DFT results

When a hexagonal BaRh2In(10-10) slab (space group P63/mmc) (8.0 Å film) is calculated with PBEsol, the theoretical VBM–CBM gap is 0.00 eV.